First-principles data

fergusonite-type neodymium orthotantalate, temperature: 300
functional: Boltzmann equation in r2SCAN
average lattice thermal conductivity at 300 K (r2SCAN): 4.23 W m⁻¹ K⁻¹
lowest directional κ$_{L}$ at 300 K (r2SCAN, phonon BTE): 3.43 W m⁻¹ K⁻¹
κ$_{L}$,max/κ$_{L}$,min at 300 K (r2SCAN, BTE): 1.44
r2SCAN average phonon linewidth-to-frequency ratio at 300 K: 2.7 %
off-diagonal fraction κ$_{OD}$/κ$_{L}$ at 300 K (BTE, r2SCAN): 9 %

AgGaTe2 (space group Pmc21)
functional: DFT-HSE06
calculated bandgap energy: 0.68 eV
observed: AgGaTe2 (chalcopyrite, I-42d): band gap = 1.32 eV (direct)